Computed values

[SevenNet-l3i5 (machine-learned potential)] Ag₃VS₃Te (R3m) (remark: without LO-TO splitting): highest-frequency Γ mode without LO–TO splitting = 404 cm^-1
[DFT (r2SCAN)] HfTiGe₂O₈ (I-4), (001) biaxial strain, ε_∥ = +1.6%, ε_⊥ = 0: theoretical energy gap = 2.86 eV
[HSE12s] Mg-Zn compound Mg₇Zn (P-6m2), -0.5% [1-100] uniaxial strain: theoretical energy gap = 0.00 eV
[DFT (r2SCAN)] calcium arsenide CaAs₄ (P2₁/c): bulk elastic modulus = 42 GPa